First-principles data

[GGA-PBEsol] KO₅PZr in C2/c, #15 (remark: doubtful): directionally averaged hole effective mass (harmonic mean) = 0.813 m₀
[r2SCAN+D4] LaSeO3H in P21/m (remark: doubtful): directionally averaged hole effective mass (harmonic mean) = 0.777 m₀
[EV93] Al₃In₂Sb₅ in I4̄m2, #119: directionally averaged hole effective mass (harmonic mean) = 0.150 m₀
[HLE17] Cd₂HgMgSe₄ in I4̄2m, #121: directionally averaged hole effective mass (harmonic mean) = 0.384 m₀